crystal & system & method & remark & vibrational frequency in the harmonic approximation [1/cm] \\
\hline
amorphous SiO2 with 4.1 OH per nm² & loss peak (mostly the O-H stretch of hydrogen-bonded OH bonded to Si) in the infrared difference spectrum (after less before, reacting groups only, field normal to the surface, 20 cm-1 line width) of the step O-H* + Si(nPr)(OMe)3 → O-Si(OMe)3* + C3H8, 1.5 nm² cell & r2SCAN+rVV10 & such values missed their lab check in r2SCAN+rVV10; one small patch, and a learned potential made the glass; the product may have lower forms & 3604 \\